DFT results

Q: What does PET-OMAD-S (machine-learned potential) give for intermetallic W2Ir4CuNi (P4/nmm, no. 129) (+3% biaxial strain parallel to (001))?
A: The E_strain is 28.04 meV atom⁻¹ and the avg. in-plane stress (+ = tension) is 10.90 GPa.

Q: What does PBEsol+D3 give for RbLiGeF6 (P312, no. 149) (+3% biaxial strain parallel to (11-20), zero out-of-plane strain)?
A: The E_strain is 5.918 meV atom⁻¹ and the avg. in-plane stress (+ = tension) is 1.928 GPa.

Q: What does rev-vdW-DF2 give for Ga7AlSe5S3 (P3m1, no. 156) (+2.25% biaxial strain parallel to (0001), zero out-of-plane strain)?
A: The E_strain is 7.712 meV atom⁻¹ and the avg. in-plane stress (+ = tension) is 2.457 GPa.

Q: What does r2SCAN give for HfRuRhIn (P-43m) (+3% biaxial strain in the (111) plane)?
A: The E_strain is 32.79 meV atom⁻¹ and the avg. in-plane stress (+ = tension) is 10.29 GPa.

Task: estimate the r2SCAN+SOC result for intermetallic TiRh7 (Fm-3m, no. 225) (-2% biaxial strain parallel to (110)).
Answer: E_strain 20.64 meV atom⁻¹ and avg. in-plane stress (+ = tension) -12.26 GPa

Q: What does MACE-MPA-0 (machine-learned potential) give for intermetallic UFeGa (P-62m, no. 189) (uniaxially strained by +2.4% along [0001])?
A: The E_strain is 3.350 meV atom⁻¹ and the uniaxial stress (+ tensile, − compressive) is 2.768 GPa.

Task: estimate the GFN1-xTB (tight binding) result for an atomically thin sheet of tungsten sulfide WS2 (strained -0.5% along both in-plane axes).
Answer: E_strain 0.659 meV atom⁻¹ and average in-plane stress σ2D (+ tensile, − compressive) -0.715 N/m

Q: What does PBEsol give for K3SbO4 (P-43n, no. 218) (-1.5% biaxial strain parallel to (001))?
A: The E_strain is 2.507 meV atom⁻¹ and the avg. in-plane stress (+ = tension) is -1.174 GPa.

Q: What does r2SCAN give for the strontium calcium tin silicide Sr6Ca6SnSi5 (P-6, no. 174) (-0.75% biaxial strain parallel to (0001))?
A: The E_strain is 0.986 meV atom⁻¹ and the avg. in-plane stress (+ = tension) is -0.618 GPa.

Q: What does PBEsol give for In2SnS (I-42d) (+4.5% biaxial strain in the (001) plane)?
A: The E_strain is 16.10 meV atom⁻¹ and the avg. in-plane stress (+ = tension) is 1.807 GPa.

Q: What does MACE-MPA-0 (machine-learned potential) give for Sn5C4O (Immm, no. 71) (-1.5% biaxial strain parallel to (001))?
A: The E_strain is 6.133 meV atom⁻¹ and the avg. in-plane stress (+ = tension) is -4.840 GPa.

Task: estimate the MACE-MPA-0 (machine-learned potential) result for intermetallic Fe3Pt12Al (P4/mmm, no. 123) (+2.25% biaxial strain parallel to (001)).
Answer: E_strain 12.37 meV atom⁻¹ and avg. in-plane stress (+ = tension) 5.503 GPa

Task: estimate the EAM (force field) result for Fe (Fm-3m, no. 225) ([001], [110] shear strain component = +2.4%).
Answer: E_strain 1.557 meV atom⁻¹ and τ 1.771 GPa

Task: estimate the PET-OMat-S (machine-learned potential) result for the iron gallium germanide Fe6GaGe (P-6m2, no. 187) (-3% biaxial strain parallel to (0001), zero out-of-plane strain).
Answer: E_strain 23.87 meV atom⁻¹ and avg. in-plane stress (+ = tension) -9.581 GPa

Q: What does rVV10 give for BiAs7S12 (Pm, no. 6) (+1.6% biaxial strain parallel to (010))?
A: The E_strain is 1.569 meV atom⁻¹ and the avg. in-plane stress (+ = tension) is 0.646 GPa.

Task: estimate the LDA result for NpCo2 (Fd-3m) (+2.25% biaxial strain in the (001) plane, other dimensions held) (remark: doubtful).
Answer: E_strain 16.45 meV atom⁻¹ and avg. in-plane stress (+ = tension) 8.623 GPa

Q: What does EAM (force field) give for A15 Mo3Al (uniaxially strained by -1% along [111])?
A: The E_strain is 1.165 meV atom⁻¹ and the uniaxial stress (+ tensile, − compressive) is -2.250 GPa.

Task: estimate the HSE06 result for the hafnium zirconium palladium germanide Hf3ZrPd4Ge4 (Pm, no. 6) (+1% biaxial strain parallel to (001)).
Answer: E_strain 3.085 meV atom⁻¹ and avg. in-plane stress (+ = tension) 2.858 GPa

Q: What does PET-OMat-S (machine-learned potential) give for intermetallic Ni5Sn (Cmmm, no. 65) (+3% biaxial strain parallel to (001))?
A: The E_strain is 11.79 meV atom⁻¹ and the avg. in-plane stress (+ = tension) is 4.860 GPa.

Task: estimate the PET-OMat-S (machine-learned potential) result for the iron silicide Fe3Si2 (R-3m, no. 166) (-2.25% biaxial strain parallel to (0001)).
Answer: E_strain 18.53 meV atom⁻¹ and avg. in-plane stress (+ = tension) -11.10 GPa

Task: estimate the HSE06 result for AuIn2 (Fm-3m) (+5.4% shear strain between [001] and [110]) (remark: doubtful).
Answer: E_strain 2.998 meV atom⁻¹

Task: estimate the MACE-MPA-0 (machine-learned potential) result for Ru (Fm-3m) (-0.5% biaxial strain in the (111) plane).
Answer: E_strain 1.717 meV atom⁻¹ and avg. in-plane stress (+ = tension) -3.965 GPa

Task: estimate the rigid-ion Morse (force field) result for cubic BaTiO3 (-0.8% biaxial strain parallel to (001)).
Answer: E_strain 1.094 meV atom⁻¹ and avg. in-plane stress (+ = tension) -1.728 GPa

Q: What does PET-MAD-S 1.6 (machine-learned potential) give for intermetallic Ag2CuIn2 (C2/m, no. 12) (+1.5% biaxial strain parallel to (010))?
A: The E_strain is 2.075 meV atom⁻¹ and the avg. in-plane stress (+ = tension) is 1.177 GPa.

Task: estimate the WC result for β-HgS (-3.6% uniaxial deformation along [111], cell otherwise fixed).
Answer: E_strain 9.785 meV atom⁻¹ and uniaxial stress (+ tensile, − compressive) -3.265 GPa

Q: What does MACE-MPA-0 (machine-learned potential) give for MgZnSn2P4O16 (C2/m, no. 12) (+3% biaxial strain parallel to (001))?
A: The E_strain is 15.44 meV atom⁻¹ and the avg. in-plane stress (+ = tension) is 6.300 GPa.

Q: What does PET-OMAD-S (machine-learned potential) give for orthorhombic Ag3Sn ([010], [001] shear strain component = +3%)?
A: The E_strain is 0.895 meV atom⁻¹ and the τ is 0.582 GPa.

Task: estimate the rigid-ion Morse (force field) result for layered LiCrO2 (R-3m) (+0.8% uniaxial strain along [0001]) (remark: not the ground state).
Answer: E_strain 0.295 meV atom⁻¹ and uniaxial stress (+ tensile, − compressive) 1.342 GPa

Q: What does PET-OMat-S (machine-learned potential) give for the europium silver silicide EuAg2Si2 (I4/mmm, no. 139) (-0.8% biaxial strain parallel to (110))?
A: The E_strain is 1.113 meV atom⁻¹ and the avg. in-plane stress (+ = tension) is -1.158 GPa.

Q: What does r2SCAN give for Au4Cu3In (I4/mmm) (+2.4% uniaxial strain along [100], other dimensions held) (remark: doubtful)?
A: The E_strain is 4.049 meV atom⁻¹.

Q: What does EAM (force field) give for intermetallic Ti2CoCuAl4 (R-3m, no. 166) (+1% biaxial strain parallel to (11-20), zero out-of-plane strain)?
A: The E_strain is 1.098 meV atom⁻¹ and the avg. in-plane stress (+ = tension) is 1.044 GPa.

Task: estimate the r2SCAN+D3(BJ) result for In3GaTeSe2S (P2/m, no. 10) ([100], [010] shear strain component = +1.5%).
Answer: E_strain 0.499 meV atom⁻¹ and τ 0.372 GPa